rev-vdW-DF2//r2SCAN+rVV10 gives the reaction Si-O-H* + SiH3(NiPr2) → Si-O-SiH3* + HNiPr2 (next cycle's ligand exchange; following O-H* + SiCl4 → O-SiCl3* + HCl and then O-SiCl3* + H2O → O-SiCl2(OH)* + HCl and then O-SiCl2(OH)* + H2O → O-SiCl(OH)2* + HCl and then O-SiCl(OH)2* + H2O → O-Si(OH)3* + HCl; the grafted Si is bonded to one O of the surface) on (101)-oriented alpha-cristobalite SiO2 with a silanol number of 4.9 OH/nm2 (all single silanols) (simulation box cross-sectional area: 1.63 nm2) (remark: not checked against measurements) a reactant Ead (negative for exothermic adsorption) of -0.87 eV, an energy of the separated products relative to the separated reactants of -0.60 eV and a reaction energy from separated reactants to separated products at the most favorable site found of -0.75 eV. rev-vdW-DF2//r2SCAN+rVV10 predicts that the reaction GeH3C4H9(g) → GeH2C4H9* + H* (dissociative adsorption; GeH2C4H9 goes to the Ge adatom and H to the Ge rest atom) at an adatom and the nearest rest atom (bare Ge and bare Ge) on 2×2 adatom structure of clean Ge(111) (slab model with a 1.66 nm² lateral cell) (remark: not checked against measurements) has a pre-reaction adsorption energy, negative when bound of -0.47 eV and an E(product) − E(separated reactants) of -0.94 eV. HSE06-D3(BJ)//r2SCAN+rVV10 with a CCSD(T) cluster correction gives the etch step (*Si)(*SiH)2Si• + CH3F(g) → (*Si)(*SiH)2SiF + CH3(g) (the dangling bond taking F from CH3F) on Si(110), with one H on each top Si atom (1.25 nm² cell) (remark: not checked against measurements) an initial-state adsorption energy Ead (negative for binding) of -0.14 eV, an energy of the separated products relative to the separated reactants of -0.97 eV, an energy change on forming the adsorbed products from the separated reactants of -1.10 eV and an energy required to desorb the volatile reaction product of 0.13 eV. HSE06-D3(BJ)//r2SCAN+rVV10 with a ωB97M-V cluster correction gives the etch step (*N)2(*NH)SiF + HCl(g) → (*N)(*NH)SiClF + *NH (HCl breaking the Si-N back bond (to *N)) on β-Si3N4(0001) slab capped with 6.0 OH/nm² and 6.0 NH/nm² (simulation box with 1.50 nm² in-plane area) (remark: not checked against measurements; the surface is metastable, as it has a lower form) an initial-state adsorption energy Ead (negative for binding) of -0.35 eV.